Computed values

r²SCAN+U gives Cr2(PO4)Br in P21/c a volume scaling exponent of the magnetic moment of 0.07 and a bulk modulus B of 64.7 GPa.
DFT-HSE06 predicts that Li2V(CO3)2 in No. 14 has a max. abs. magnetic moment per V atom (within atomic spheres) of 2.27 Bohr magnetons.
DFT-r2SCAN gives Y2Pd2Ag in No. 127 a main component V_zz of the EFG tensor at Y of 4.20 ×10²¹ V/m², an Y-site field-gradient asymmetry parameter of 0.14, a main component V_zz of the EFG tensor at Pd of 8.83 ×10²¹ V/m², a Pd-site field-gradient asymmetry parameter of 0.49, a magnitude of e²qQ/h at the Pd site of 141 MHz and a frequency of the uppermost Pd NQR line of 40.5 MHz.
r²SCAN+rVV10 gives Hg3CdH4 in Immm a NN H–H separation of 0.75 Å, a Hg–Cd nearest-neighbor distance of 2.87 Å and a NN Hg–Hg separation of 3.26 Å.
r²SCAN+rVV10 shifted to the HSE06 gap predicts that LaSeF in No. 62 has a long-wavelength refractive index of 2.16, a high-frequency dielectric constant of 4.66, a refractive index at 589 nm of 2.26, an optical birefringence (λ → ∞) of 0.193, a birefringence at a wavelength of 589 nm of 0.232 and an Abbe number of 15.
DFT-r2SCAN gives BaAg2S2 in No. 139 an in-plane (ab) electron effective mass of 0.28 mₑ and a m_e* along c of 0.20 mₑ.
r²SCAN+rVV10 gives Ba3TiBi3 in No. 64 a calculated band gap with SOC of 0.00 eV.
r²SCAN+SOC gives KNa2PS4 in No. 121 a spin-orbit-induced spin splitting in the valence band of 0.00 meV and a conduction-band spin splitting of 0.00 meV.